First-principles data

We ran PBEsol on the band of the O-H stretch of OH bonded to Si (2 modes per cell) at the reacting site before the step O-H* + Hf(NEtMe)4 → O-Hf(NEtMe)3* + HNEtMe on (OH + H)/Si(100)-(2×1) with one pair on every dimer and all pairs oriented alike along the row (simulation cell of 1.2 nm²) (remark: not checked against measurements) and found that its infrared intensity (per cell, field normal to the surface) is 36 km/mol.
When the band of the bend of OH bonded to Ga and Si (one mode per cell) at the reacting site after the step O-H* + GaMe3 → O-GaMe2* + CH4 on SiO2(101) (α-cristobalite, 4.9 single silanols/nm²) (simulation cell of 1.6 nm²) is calculated with PBEsol (remark: not checked against measurements; the product may have lower forms), the infrared intensity (per cell, field normal to the surface) is 60 km/mol.
When the band of the bend of GeH bonded to three Ge (2 modes per cell) at the reacting site before the step Ge-H* + SiMe3(NMe2) → Ge-SiMe3* + HNMe2 on hydrogen-terminated germanium (100)-(2×1) with one hydrogen atom at each end of every dimer (simulation cell of 1.3 nm²) is calculated with r²SCAN+rVV10 (remark: not checked against measurements; this method's intensities are noisy on Si and Ge, and weak ones by twofold or more), the infrared intensity (per cell, field normal to the surface) is 0.1 km/mol.
We ran PBEsol on the band of the bend of CH bonded to two C and Hf (mixed with the C-C stretch of CH bonded to two C and Hf; the 3rd highest in wavenumber of 5 such; 6 modes per cell) at the reacting site after the step N-H* + Hf(MeCp)2Me(OMe) → N-Hf(MeCp)2(OMe)* + CH4 on β-Si3N4(0001) with 6.0 NH2 and 6.0 NH per nm² (1.5 nm² cell) (remark: not checked against measurements; the product may have lower forms; rough, from few k-points) and found that its infrared intensity (per cell, summed over both in-plane directions) is 150 km/mol.
We ran PBEsol on the band of the antisymmetric Si-C stretch of CH3 bonded to Si (mixed with the rock of CH3 bonded to Si; one mode per cell) at the reacting site after the step O-H* + SiMe3(NMe2) → O-SiMe3* + HNMe2 on hydroxylated m-HfO2(001) (7.6 μ-OH per nm²) (simulation cell of 1.1 nm²) (remark: not checked against measurements; the product may have lower forms; rough, from few k-points) and found that its infrared intensity (per cell, summed over both in-plane directions) is 1.9 km/mol.
When the band of the N-H stretch of NH bonded to Al and N (one mode per cell) at the reacting site after the step N2H4(g) → N2H3* + H* (at two bonded surface atoms (bare Al and bare N)) on clean AlN(10-10) (simulation cell of 1.2 nm²) is calculated with rev-vdW-DF2 (remark: not checked against measurements; the product may have lower forms), the infrared intensity (per cell, field normal to the surface) is 0.1 km/mol.
When the band of the umbrella of CH3 bonded to Si (3 modes per cell) at the reacting site after the step O-H* + SiMe3(NMe2) → O-SiMe3* + HNMe2 on α-Al2O3(0001) (hydroxylated, bridging OH: 15.3 nm⁻²) (simulation cell of 1.4 nm²) is calculated with rev-vdW-DF2 (remark: not checked against measurements; the product may have lower forms), the infrared intensity (per cell, field normal to the surface) is 25 km/mol.